Within DFT-r2SCAN, Na2Fe(SO4)2 [P-1, No. 2] is found to have a net magnetization of 0.00 μB per atom. HgCdSe2 [P-4m2, No. 115] was studied in r²SCAN+rVV10, where its mass density equals 6.81 g/cm3, its energy above the lowest-energy combination of other phases equals 17 meV/atom and its atomisation energy per atom equals 2.34 eV/atom. Rb3KAs2O5 [Cm, No. 8] was studied in an optimally tuned hybrid (PBE-based), where its SR exact-exchange weight from optimal tuning equals 26.4 % and its spread Ω of the Wannier function used in the optimal tuning equals 1.71 Å². MnO(SO4) [P4/n] was studied in r²SCAN+U, where its cell volume per atom equals 10.1 Å^3/atom. Within r²SCAN+U, CaFe2O4 [Fd-3m] is found to have a mass density of 4.20 g/cm3 and an energy above the lowest-energy combination of other phases of 75 meV/atom. When CaFe2O4 (Pnma) is measured, the density is 4.68 g/cm³. LaCrS3 [Pnma, No. 62] was studied in DFT-r2SCAN, where its energy above the lowest-energy combination of other phases equals 29 meV/atom. natrojarosite (NaFe3(SO4)2(OH)6) was studied in r²SCAN+rVV10 (remark: the magnetic order is undecided), where its net magnetization equals 0.19 μB per atom. CaSO4 [P6222] was studied in DFT-PBE, where its net magnetization equals 0.00 μB per atom. LiNbO3-type FeInO3 [R3c] was studied in DFT-r2SCAN, where its ΔHf equals -1.72 eV/atom. TlSrBr3 [Pnma, No. 62] was studied in DFT-r2SCAN, where its net magnetization equals 0.00 μB per atom. Within DFT-PBE, fergusonite lutetium tantalate [C2/c, No. 15] is found to have a ΔHf of -3.20 eV/atom. Within r²SCAN0, rock-salt LiBr [Fm-3m] is found to have a net magnetization of 0.00 μB per atom. Within r²SCAN+rVV10, Ag2BrCl [P4/mmm] is found to have a net magnetization of 0.00 μB per atom. Within r²SCAN+U, NiRuF6 [R-3, No. 148] is found to have a largest atomic magnetic moment of 1.73 Bohr magnetons, a magnetization of 0.00 T and an energy advantage of parallel spin alignment over the best alternative arrangement of -13 meV per magnetic atom. Within DFT-r2SCAN, AgCuF5 [P-1, No. 2] is found to have a largest atomic magnetic moment of 1.06 Bohr magnetons and an energy advantage of parallel spin alignment over the best alternative arrangement of -117 meV per magnetic atom. Within r²SCAN+U, Li3Fe2O5 [C2/m, No. 12] is found to have a largest atomic magnetic moment of 3.66 Bohr magnetons, a magnetization of 0.00 T and an energy advantage of parallel spin alignment over the best alternative arrangement of -96 meV per magnetic atom. Within HSEsol, CuAlSi2As4 [I-4, No. 82] is found to have a cell volume per atom of 20.7 Å^3/atom. Within DFT-PBE, YPd2Al3 [P6/mmm, No. 191] is found to have a cell volume per atom of 17.8 Å^3/atom. Li4Fe2Zr2O9 [P-1, No. 2] was studied in r²SCAN+U, where its calculated band gap equals 2.68 eV. Within r²SCAN+rVV10, Mn2SeS [Pmmn, No. 59] is found to have a max. AM spin splitting of 0.54 eV, a mean altermagnetic band splitting of 0.142 eV and an energy of the lowest non-altermagnetic order relative to the lowest altermagnetic order of 22.8 meV per magnetic atom. Within r²SCANh, Li4Cu2Se3 [P-3m1, No. 164] is found to have a net magnetization of 0.00 μB per atom. Th3Ru2PtAl3 [P-62m, No. 189] was studied in DFT-r2SCAN, where its cell volume per atom equals 20.5 Å^3/atom. Within PBEsol, Reuss's bound at 300 K, Ra2ZrTiO6 [Amm2, No. 38] is found to have a PBEsol-calculated K_Reuss at 300 K of 124.9 GPa. SnVF8 [C2/m, No. 12] was studied in DFT-HSE06, where its calculated smallest direct gap equals 4.15 eV.